Computed values

formula, system, theory, remark, stable charge across the gap of Ge [e]
normal Ge-Ge bond near the interface between Ge(001) and GeO2, "1.1 Å into the Ge from interface 1, at a site bonded to 3 Ge + 1 O", HSE06, one site in one model; shallow levels aren't counted, 0.00
"dangling bond on a Ge atom back-bonded to three Ge atoms, with F added, near the interface between SiO2 and Ge(001)", 0.7 angstroms inside the germanium from interface 1, HISS, one site in one model; shallow levels aren't counted; a lower structure may be missing, 0.00